At the ωB97M-V//ωB97X-D3(BJ) level, gaseous Mg(NMe2) (name: (dimethylamido)magnesium) shows a Mg 3s share of the extra electron's orbital in the relaxed anion of 77 %, a N 2p share of the extra electron's orbital in the relaxed anion of 5 %, a N 2s share of the extra electron's orbital in the relaxed anion of 4 %, a share of the extra electron's orbital in the relaxed anion that lies outside the free atoms' occupied shells of 13 % and a root-mean-square radius of the extra electron's orbital in the relaxed anion of 2.4 Å.
According to ωB97M-V//ωB97X-D3(BJ), gaseous MgCl(OtBu) (name: (tert-butoxo)chloromagnesium) has a Mg 3s share of the extra electron's orbital in the relaxed anion of 63 %, a Cl 3p share of the extra electron's orbital in the relaxed anion of 6 %, a share of the extra electron's orbital in the relaxed anion that lies outside the free atoms' occupied shells of 25 % and a root-mean-square radius of the extra electron's orbital in the relaxed anion of 2.3 Å.
At the ωB97M-V//ωB97X-D3(BJ) level, gaseous Mg(OMe)2 (name: dimethoxomagnesium) shows a Mg 3s share of the extra electron's orbital in the relaxed anion of 59 %, a O 2p share of the extra electron's orbital in the relaxed anion of 5 %, a share of the extra electron's orbital in the relaxed anion that lies outside the free atoms' occupied shells of 31 % and a root-mean-square radius of the extra electron's orbital in the relaxed anion of 2.5 Å.
At the ωB97M-V//ωB97X-D3(BJ) level, gaseous Mg(EtCp) (name: (ethylcyclopentadienyl)magnesium) shows a Mg 3s share of the extra electron's orbital in the relaxed anion of 89 %, a share of the extra electron's orbital in the relaxed anion that lies outside the free atoms' occupied shells of 8 % and a root-mean-square radius of the extra electron's orbital in the relaxed anion of 2.3 Å.
According to ωB97M-V//ωB97X-D3(BJ), gaseous MgH(vinyl) (name: hydrido(vinyl)magnesium) has a Mg 3s share of the extra electron's orbital in the relaxed anion of 37 %, a H 1s share of the extra electron's orbital in the relaxed anion of 12 %, a C 2p share of the extra electron's orbital in the relaxed anion of 4 %, a share of the extra electron's orbital in the relaxed anion that lies outside the free atoms' occupied shells of 43 % and a root-mean-square radius of the extra electron's orbital in the relaxed anion of 2.8 Å.
At the ωB97M-V//ωB97X-D3(BJ) level, gaseous MgBr2 (name: magnesium dibromide) shows a Mg 3s share of the extra electron's orbital in the relaxed anion of 62 %, a Br 4p share of the extra electron's orbital in the relaxed anion of 16 %, a share of the extra electron's orbital in the relaxed anion that lies outside the free atoms' occupied shells of 20 % and a root-mean-square radius of the extra electron's orbital in the relaxed anion of 2.4 Å.
At the ωB97M-V//ωB97X-D3(BJ) level, gaseous MgH(OH) (name: hydrido(hydroxo)magnesium) shows a Mg 3s share of the extra electron's orbital in the relaxed anion of 40 %, a H 1s share of the extra electron's orbital in the relaxed anion of 13 %, a share of the extra electron's orbital in the relaxed anion that lies outside the free atoms' occupied shells of 43 % and a root-mean-square radius of the extra electron's orbital in the relaxed anion of 2.9 Å.
At the ωB97M-V//ωB97X-D3(BJ) level, gaseous MgMe2 (name: dimethylmagnesium) (remark: the ion is at best metastable) shows a Mg 3s share of the extra electron's orbital in the relaxed anion of 39 %, a C 2p share of the extra electron's orbital in the relaxed anion of 9 %, a C 2s share of the extra electron's orbital in the relaxed anion of 6 %, a share of the extra electron's orbital in the relaxed anion that lies outside the free atoms' occupied shells of 46 % and a root-mean-square radius of the extra electron's orbital in the relaxed anion of 3.4 Å.
According to ωB97M-V//ωB97X-D3(BJ), gaseous MgEt(NH2) (name: amido(ethyl)magnesium) has a Mg 3s share of the extra electron's orbital in the relaxed anion of 44 %, a C 2p share of the extra electron's orbital in the relaxed anion of 7 %, a share of the extra electron's orbital in the relaxed anion that lies outside the free atoms' occupied shells of 41 % and a root-mean-square radius of the extra electron's orbital in the relaxed anion of 3.0 Å.
According to ωB97M-V//ωB97X-D3(BJ), gaseous Mg(CF3)Cl (name: chloro(trifluoromethyl)magnesium) has a Mg 3s share of the extra electron's orbital in the relaxed anion of 58 %, a C 2s share of the extra electron's orbital in the relaxed anion of 6 %, a Cl 3p share of the extra electron's orbital in the relaxed anion of 5 %, a share of the extra electron's orbital in the relaxed anion that lies outside the free atoms' occupied shells of 25 % and a root-mean-square radius of the extra electron's orbital in the relaxed anion of 2.2 Å.